Y2Rh3Ge in R-3m; r2SCAN meta-GGA (remark: not checked against measurements); ħ²ω_p² (Drude, E ∥ a): 12.1 eV²; squared Drude plasma frequency (ħω_p)² along c: 33.1 eV²
Li2AgSn in F-43m; r2SCAN meta-GGA (remark: not checked against measurements); squared Drude plasma energy: 43.5 eV²
Cu3Ti-type Cu3Sn, with lattice parameters ordered a < b; RPBE (remark: not checked against measurements); ħ²ω_p² (Drude, E ∥ a): 52.4 eV²; (ħω_p,b)²: 47.6 eV²; squared Drude plasma frequency (ħω_p)² along c: 46.4 eV²
ScCu2 in I4/mmm; r2SCAN meta-GGA (remark: not checked against measurements); ħ²ω_p² (Drude, E ∥ a): 24.6 eV²; squared Drude plasma frequency (ħω_p)² along c: 17.4 eV²
YNi4Si in Cmmm, with the a axis shorter than b; r2SCAN + SOC (remark: not checked against measurements); ħ²ω_p² (Drude, E ∥ a): 14.6 eV²; (ħω_p,b)²: 25.2 eV²; squared Drude plasma frequency (ħω_p)² along c: 18.5 eV²
Al8Mo3 in C2/m; DFT (PBEsol) (remark: not checked against measurements; it has a gap in HSE06, so may be no metal); xx component of the squared Drude plasma energy, along a: 0.264 eV²; square of the intraband plasma energy, yy component along the b axis: 0.177 eV²; square of the intraband plasma energy, zz component: 0.217 eV²
C15 Al2Lu; DFT (PBEsol) (remark: not checked against measurements); squared Drude plasma energy: 17.4 eV²
HfIr3 in Pm-3m; DFT (PBEsol) (remark: not checked against measurements); squared Drude plasma energy: 36.7 eV²
theta-CuGa2; RPBE (remark: not checked against measurements); ħ²ω_p² (Drude, E ∥ a): 66.1 eV²; squared Drude plasma frequency (ħω_p)² along c: 48.2 eV²
ScRu3C in Pm-3m; RPBE (remark: not checked against measurements); squared Drude plasma energy: 16.2 eV²
δ-Pd2Al3; RPBE (remark: not checked against measurements); ħ²ω_p² (Drude, E ∥ a): 37.3 eV²; squared Drude plasma frequency (ħω_p)² along c: 24.7 eV²
Ta3Be2 in P4/mbm; r2SCAN + SOC (remark: not checked against measurements); ħ²ω_p² (Drude, E ∥ a): 15.6 eV²; squared Drude plasma frequency (ħω_p)² along c: 32.0 eV²
AlB2 in P6/mmm; r2SCAN meta-GGA (remark: not checked against measurements); ħ²ω_p² (Drude, E ∥ a): 71.3 eV²; squared Drude plasma frequency (ħω_p)² along c: 111 eV²
Cu2Sb in P4/nmm; r2SCAN + SOC (remark: not checked against measurements); ħ²ω_p² (Drude, E ∥ a): 45.8 eV²; squared Drude plasma frequency (ħω_p)² along c: 30.1 eV²
Cu3Au-type Mg3In; DFT (PBEsol) (remark: not checked against measurements); squared Drude plasma energy: 63.8 eV²
C49 HfSi2 in Cmcm; DFT (PBEsol) (remark: not checked against measurements); ħ²ω_p² (Drude, E ∥ a): 17.1 eV²; (ħω_p,b)²: 7.05 eV²; squared Drude plasma frequency (ħω_p)² along c: 20.0 eV²